Calculations on Pd₃Be [Cmcm, #63] with r2SCAN + Boltzmann transport (remark: this method missed its lab check) yield an EMFP at 295 K, ∥ a (ρλ product / phonon-limited resistivity) of 25.8 nm, a phonon-limited electron mean free path at 295 K along the b axis, calculated as ρλ divided by the phonon-limited resistivity of 22.5 nm, a c-axis electron mean free path at 295 K, ρλ/ρph of 19.4 nm, a current-weighted electron mean free path along the a axis at 295 K of 27.3 nm, a b-axis electron mean free path at 295 K (current-weighted average) of 23.5 nm and a current-weighted electron mean free path along the c axis at 295 K of 20.5 nm.